Simulation summary

Crystal, Space group, Functional, E_form [eV/atom]
AlLi₂NaH₆, "R3, #146", r²SCAN, -0.3